DFT results

According to r2SCAN meta-GGA, AgGa2AsSeS (space group C2221) has a hole mass (harmonic mean over directions) of 0.219 m_e, a shear modulus (Hill average) of 26.17 GPa, a Young's modulus (Hill average) of 69.24 GPa, a highest zone-centre vibration of the computed cell of 333.9 cm⁻¹, an energy of mixing from AgGa2AsSe2 and AgGa2AsS2 in the I-4m2 structure of -2.283 meV/atom and a Poisson's ratio (Hill average) of 0.323.